First-principles data

We ran DFT-LDA on beta-quartz SiO₂ (remark: doubtful: it includes the strain energy of another functional's geometry) and found that its total-energy difference E − E_P1 is -43.43 meV/atom.